Calculated properties

At the PBEsol level, CuY2Ca (P4/mmm, #123) shows a near-Fermi-level density of states (DOS, window half-width ≈ 0.2 eV) of 1.292 states/eV per atom, a mean Fermi speed of 2.233 10⁵ m/s, a VRH shear modulus G of 19.80 GPa, an aggregate Young's modulus Y (VRH) of 51.13 GPa, a C11 of 76.98 GPa and a C12 of 22.16 GPa.
At the PBEsol level, a (010)-oriented surface of Sn4Al2Sr3 (C2/m, #12) (film thickness 9.1 Å) shows a near-Fermi-level density of states (DOS, window half-width ≈ 0.2 eV) of 0.420 states/eV per atom.
At the r2SCAN level, Zn substituting for Ga in In3GaP2Sb2 (P1) (1 in 4) shows a lattice parameter along the a axis of 4.237 Å, a unit-cell edge length b of 7.508 Å, a cell parameter along the c axis of 7.573 Å, an avg. dopant–NN distance (4 neighbors) of 2.554 Å and a change in average atomic volume of -0.651 %.
According to r2SCAN, the (10-10) surface of Sc8Te (P-62m) (14.5 Å film) has a near-Fermi-level density of states (DOS, window half-width ≈ 0.2 eV) of 1.224 states/eV per atom.
According to r2SCAN, WNb3CN3 (P3m1, #156) has a lattice parameter along the a axis of 2.943 Å and a cell parameter along the c axis of 11.49 Å.
At the r2SCAN level, an Ag_Si center in FeB-type TiSi (1 in every 16 substituted) shows a substitutional energy of 2.6 eV.
At the HSE06 level, Ag2PO4 (Fddd, #70) (remark: doubtful: it includes the strain energy of another functional's geometry) shows an E_f of -1.2 eV per atom.
At the PBEsol level, a Ge_Si center in Ru2HfSi2 (I4/mmm, #139) (1 in every 10 substituted) shows a substitutional energy of 0.9 eV.
According to WC, a Zn_Tl center (next to 3 F and 3 O) in Tl3TeO3F3 (R3, #146) (1 in every 9 substituted) has a net spin magnetic moment per cell of 0.998 μB and a largest single-site spin moment (m_max) of 0.183 μB.
According to HISS+SOC, a neutral S-on-Se antisite (next to 1 Pt and 2 Sn) in a sheet of SnPtS2Se2 (36-atom cell) (remark: doubtful: the step to a band edge, which was taken from another method's bands, may not hold here) has an electron affinity (EA) of 4.5 eV.
At the HSE06 level, an Ir_Ta center in AlTa2C MAX phase (1 in every 16 substituted) shows a substitutional energy of 2.2 eV.
At the HSEsol level, a neutral Mn_Ag center in MnAgSe2 (P-3m1, #164) (36-atom supercell) shows a net spin magnetic moment per cell of 42 μB and a largest single-site spin moment (m_max) of 4.655 μB.
According to HSE06, a Zr_V center (next to 3 Ge and 7 Si) in Mo2V2Ge3Si5 (Amm2, #38) (1 in every 6 substituted) has a substitutional energy of 0.5 eV.
At the HSE06 level, a neutral Ca-on-Sr antisite in SrCaIr2Si2 (P4mm) (24-atom cell) shows a near-Fermi-level density of states (DOS, window half-width ≈ 0.4 eV) of 0.387 states/eV per atom.
At the r²SCAN+SOC level, a (110)-oriented surface of AuPdCa2 (Fm-3m, #225) (film thickness 10.0 Å) shows a surface energy γ of 0.7 J/m^2.
At the PBEsol level, a (100)-oriented surface of Al5NbTi2 (I4/mmm, #139) (film thickness 9.8 Å) shows a WF of 4.2 eV.